Simulation summary

* Rh₂Si(001) surface in Pnma, orthorhombic: DFT (r2SCAN) surface energy 2.2 J/m2
* KAgBiCl₅ in C2/c, monoclinic: HSEsol calculated band gap 3.5 eV
* CaLaMgTaO₆ in Pc, monoclinic: r2SCAN+rVV10 density 6.53 g/cm³, energy above competing phases -25 meV/atom, cohesive energy 6.83 eV/atom
* BeGa₂S₄ in I4̄, tetragonal: DFT (r2SCAN) shear modulus 40 GPa, Young's modulus 98 GPa
* Ba₄H₆O in P6₃mc, hexagonal: DFT (r2SCAN) net moment 0.0 μB/atom
* SrGd₂BeO₅ in Pnma, orthorhombic: hybrid DFT (HSE06) calculated band gap 4.8 eV
* WSi₂O₆ in C2/c, monoclinic: r2SCAN+U energy of formation -2.7 eV/atom
* ZnH₂C₄O₄ in C2/c, monoclinic, point defect Au_Zn: r2SCAN, against HSE06's band edges defect's donor level, below the conduction-band bottom 3.48 eV, defect's acceptor level, above the valence-band top 2.63 eV, defect's deepest level, from the nearer band edge 2.06 eV, peak of the defect's emission 1.64 eV, defect's classical barrier to capture 0.67 eV
* hexagonal antiperovskite Ba₃SbN, point defect V_N (q = 0), N-rich conditions: r2SCAN+rVV10 defect formation energy 2.8 eV
* black dioptase (CuSiO3) in R-3: r2SCAN+U+rVV10 energy of formation -2.1 eV/atom
* olivine dimagnesium silicate, spin-paired calculation: DFT (r2SCAN) energy of formation -3.1 eV/atom; vs measured: Mg2SiO4 (Pnma): formation enthalpy = -2174 kJ/mol (298 K)
* α-manganese(II) molybdate, point defect V_Mn (q = 0): r2SCAN+U change of the net moment by a vacancy 3 μB
* zinc metagermanate in C2/c, monoclinic: DD-RSH-CAM with spin-orbit coupling calculated band gap 5.6 eV
* TlAgTi₄(PO₄)₆ in R3̄, rhombohedral: hybrid DFT (HSE06) energy of formation -2.5 eV/atom
* hexagonal terbium manganite: DFT (r2SCAN) density 6.96 g/cm³, energy above competing phases 11 meV/atom
* Zr₃SnO₈ in P1, triclinic: G0W0 from r2SCAN (with r2SCAN's spin-orbit coupling added) calculated least direct gap by G0W0 with spin-orbit coupling 5.53 eV, calculated excess of the least direct gap over the band gap by G0W0 with spin-orbit coupling 0.02 eV